Within DFT (PBEsol), PdCo2B (space group Pnma) (on the lattice of FeCo2B) is found to have a net spin moment of 0.52 Bohr magnetons per atom.
mu-Co<sub>7</sub>Mo<sub>6</sub> was studied in DFT (PBEsol), where its net spin moment equals 0.13 Bohr magnetons per atom.